First-principles data

tetragonal palladium selenide Pd4Se (P-421c) / AM05 (remark: doubtful: it includes the strain energy of another functional's geometry) / E_f -0.16 eV/atom